Calculated properties

TiRh (space group P4/mmm), (001) surface, ending in half a plane of Ti over Rh | DFT-r2SCAN | E_surf 2.53 J/m²
monoclinic NaSbS₂(110) surface (space group C2/c), Na-terminated, with S beneath | DFT-r2SCAN | E_surf 0.23 J/m²
Pd5B2 (space group C2/c), (110) surface, ending in half a plane of Pd over PdB | DFT-r2SCAN | E_surf 1.71 J/m²
ScFe2Si2 (space group Pbcm), (110) surface, ending in Si over Fe | DFT-r2SCAN | E_surf 2.30 J/m²